- MoIr7 (Fm-3m), neutral Ir vacancy (next to 10 Ir and 2 Mo), 32-atom cell, Ir-rich: r²SCAN (remark: doubtful) E_form 2.39 eV
- Zr₃Cr₂N₅ (C2/m, no. 12), neutral vacant Cr site (Va_Cr), 30-atom cell: SOGGA density of electronic states g(E) within roughly 0.4 eV on either side of the Fermi level 0.281 states/eV per atom, spin polarisation in the vicinity of the Fermi level -9.66 %, net spin magnetic moment per cell 11.24 Bohr magnetons, max. atomic spin moment m_s 2.412 Bohr magnetons
- Ti₂NbMo₅ (I4/mmm, no. 139): SCAN+rVV10 volume 15.7 Å3/atom
- (10-10) ZrTi₅ surface (P-62m, no. 189), 17.7 Å film: GGA-PBEsol surface formation energy 2.16 J/m²
- (001) WMo₂Si₆ surface (Fmmm, no. 69), 6.8 Å film: HSE calculated bandgap energy 0.00 eV
- (010) CuFe₂S₃ surface (Pnma, no. 62), 14.4 Å film: HISS (remark: doubtful: it includes the strain energy of another functional's geometry) surface formation energy 0.11 J/m²
- KHfCl₃ (P6₃/mmc, no. 194): MS-B86bl (remark: doubtful) density of electronic states g(E) within roughly 0.4 eV on either side of the Fermi level 0.330 states/eV per atom
- Ag₉Al₂Sn (P4/mmm, no. 123), Fe substitutional on Al (Fe_Al), 1 in 4: GGA-PBEsol ΔE_sub 1.78 eV
- NiCu₈ (I4/mmm, no. 139): PET-OMat-S (machine-learned potential) lowest zone-center optical phonon frequency (negative if imaginary) 146.9 1/cm
- (10-10) TaReSi surface (P-62m, no. 189), 17.8 Å film: r²SCAN WF 4.59 eV
- Hf2ZnIn (P4/mmm), (110) surface, 4.3 Å film: MS-PBEl (remark: doubtful: it includes the strain energy of another functional's geometry) surface formation energy 1.57 J/m²
- MnAu₂ (Pnma, no. 62): r²SCAN unit-cell edge length a 5.742 angstrom, cell length b 4.088 angstrom, unit-cell edge length c 8.626 angstrom
- ilmenite-type MgGeO₃ (R-3, no. 148), Sn substitutional on Mg (Sn_Mg), 1 in 8: BLYP+D3(BJ)-ATM ΔE_sub 6.07 eV
- Mo5Ag (C2/m): PET-MAD-S 1.6 (machine-learned potential) lowest zone-center optical phonon frequency (negative if imaginary) 120.6 1/cm
- CaLa2CBi (P4/mmm), neutral Bi-on-Ca antisite, 30-atom cell, from the pure elements: r²SCAN+SOC (remark: doubtful: it includes the strain energy of another functional's geometry) E_form 0.15 eV
- SrRu₂IrGa₄ (R-3m, no. 166), neutral Sr self-interstitial (Srᵢ), 32-atom cell, from the pure elements: SevenNet-0 (machine-learned potential) E_form 3.55 eV
- OsInO4 (P21/c): SCAN+rVV10 (remark: doubtful: it includes the strain energy of another functional's geometry) E_f -1.37 eV per atom
- AgCu₇ (P4/mmm, no. 123): PET-OMat-S (machine-learned potential) E_f 0.04 eV per atom
- Nb₂In₅, (100)-oriented slab, about 10 Å thick, with Al for the outermost In: HSE density of electronic states g(E) within roughly 0.2 eV on either side of the Fermi level 0.501 states/eV per atom
- MoAs (P3m1, no. 156), Bi substitutional on As (Bi_As), 1 in 18: r²SCAN unit-cell edge length a 3.369 angstrom, unit-cell edge length c 3.347 angstrom, average nearest-neighbor distance at the 6-coordinate dopant site 2.699 angstrom, change in cell volume per atom 1.868 %
- Ag₄BiSb (F-43m, no. 216): r²SCAN (remark: doubtful) density of electronic states g(E) within roughly 0.4 eV on either side of the Fermi level 0.402 states/eV per atom
- (001) Sr₃Pt₄Ge₂ surface (C2/m, no. 12), 8.5 Å film: GGA-PBEsol density of electronic states g(E) within roughly 0.2 eV on either side of the Fermi level 0.514 states/eV per atom
- Ga6N3P2As (Pm), Cd substituting for Ga (site 4 of 6), 1 in 12: mBEEF (remark: doubtful: it includes the strain energy of another functional's geometry) ΔE_sub 1.91 eV
- YCu₃O₄ (Pm-3n, no. 223), neutral vacant O site (Va_O), 32-atom cell: GGA-PBEsol (remark: doubtful: the average over energy may be far from the value at the Fermi level itself, and can even change the other way) density of electronic states g(E) within roughly 0.4 eV on either side of the Fermi level 0.374 states/eV per atom